Calculated properties

LAK on r2SCAN geometries run on a-In–Ga–Zn–O with cation ratio In:Ga:Zn = 4:2:3, In atom (with a share of the trapped electrons; neighbours O at 2.20, 2.21, 2.33, 2.37 and 2.39 Å; nearest metal In at 3.18 Å; 2.86 Å from the defect) at interstitial H (charge -1; as a hydroxyl; nearest metals Zn at 2.5 Å, In at 2.7 Å, In at 2.7 Å, In at 2.9 Å and Ga at 3.1 Å) (remark: such values missed their lab check, which had only other elements; a learned potential made the glass; it may ionize in a larger cell; metals trap two of the electrons, and in HSE06 such forms are almost never as stable as charge +1; the sign means little, as η is near 1) finished: ¹¹⁵In nuclear quadrupole coupling constant (C_Q) = 83 MHz, electric field gradient asymmetry parameter = 0.86
HSE06 on r2SCAN geometries run on InGaZnO₄ in a low-density amorphous state at 5.53 g/cm³, In atom (with a share of the trapped electrons; neighbours O at 2.13, 2.14 and 2.53 Å; nearest metal Ga at 2.77 Å; 3.12 Å from the defect) at interstitial H (charge -1; as a hydroxyl; nearest metals Ga at 2.4 Å, Zn at 2.5 Å, In at 3.1 Å, Ga at 3.4 Å and Zn at 3.6 Å) (remark: such values missed their lab check, which had only other elements; a learned potential made the glass; metals trap two of the electrons, and in HSE06 such forms are almost never as stable as charge +1; includes a lasting rearrangement of the glass) finished: ¹¹⁵In nuclear quadrupole coupling constant (C_Q) = 403 MHz, electric field gradient asymmetry parameter = 0.68
r2SCAN with semicore states run on a-In–Ga–Zn–O with cation ratio In:Ga:Zn = 10:1:1, In atom (bonded to 6 O at 2.02 to 2.49 Å), non-defective cell, melt-quench realization 1 (remark: such values missed their lab check, which had only other elements; a learned potential made the glass) finished: ¹¹⁵In nuclear quadrupole coupling constant (C_Q) = -358 MHz
LAK on r2SCAN geometries run on amorphous ternary oxide containing indium and zinc in a mole ratio of 1 to 3, In atom (bonded to 5 O at 2.11 to 2.16 Å), non-defective cell, melt-quench realization 4 (remark: such values missed their lab check, which had only other elements; a learned potential made the glass) finished: ¹¹⁵In nuclear quadrupole coupling constant (C_Q) = 213 MHz